Simulation summary

Compound & System & Theory & Remark & Transition-state energy relative to that on the clean surface, both referenced to the gas phase [eV] \\
\hline
bond-breaking step Ru(CH2CHCHCH2)* → Ru(CH2CHCHCH)* + H* on oxygen-precovered ruthenium (0001), 11.8 O nm⁻² & 1.02 nm² cell & optB88-vdW//rev-vdW-DF2 & the same calculation in rev-vdW-DF2 missed its lab check on clean surfaces' barriers; the barrier may be too high, as the path starts above the reactants' lowest state; it binds differently on the clean surface & 1.70 \\